* InB3AsSb3 (P3m1): PET-MAD-S 1.6 (machine-learned potential) elastic constant C11 157.4 GPa, elastic constant C12 54.67 GPa, elastic constant C13 13.79 GPa, elastic constant C33 39.19 GPa, elastic constant C44 -7.46 GPa
* 1T-vanadium diselenide (P-3m1), uniaxially strained by -1% along [0001]: HSE06+D3(BJ) (remark: without LO-TO splitting) highest zone-center phonon frequency 353 cm-1
* Ni2PdInSn2 (Imma): HISS density of states within about 0.4 eV of the Fermi level 0.223 states/eV per atom, energy of mixing from Ni3InSn2 and Pd3InSn2 in the P6/mmm structure 25.89 meV/atom
* BaReN3 (Cmcm), on the lattice of BaMnN3: GGA-PBEsol lowest optical phonon at the zone centre (negative if imaginary) 90.30 cm⁻¹
* SnPb3Se4 (R-3m): optB88-vdW formation energy -0.57 eV/atom
* Au4Te2SeS (Cm): HSE (remark: doubtful: it relaxed to a cell whose proportions differ from the given one's by over 8%) calculated band gap 0.00 eV
* Ga6InAs5Sb2 (Imm2), (001) plane strained biaxially by +2%, remaining dimensions unchanged: r²SCAN lowest optical phonon at the zone centre (negative if imaginary) 38.06 cm⁻¹
* Mo4WTa (P-3m1): optB88-vdW formation energy -0.07 eV/atom
* InCo3Mn2 (Cmmm): r²SCAN density of states within about 0.2 eV of the Fermi level 0.553 states/eV per atom, spin polarisation near the Fermi level -9.65 %, largest spin moment on one atom 3.430 μB
* CuSnAsTe (R3m): HSE density of states within about 0.2 eV of the Fermi level 0.092 states/eV per atom
* CdAlSbSe (R3m): r²SCAN calculated band gap 0.90 eV
* TlCsGeCl5Br (Imm2): GGA-PBEsol volume 28.2 Å³/atom
* SnSrO2 (Pmmn): BEEF-vdW calculated band gap 1.28 eV
* B5PAsSb3 (R3m): r²SCAN (remark: without LO-TO splitting) highest zone-center phonon frequency 752 cm-1
* NiPdSr (Imma): SevenNet-0 (machine-learned potential) volume 19.0 Å³/atom
* V2RuTiN4 (P3m1): TPSS density of states within about 0.2 eV of the Fermi level 0.532 states/eV per atom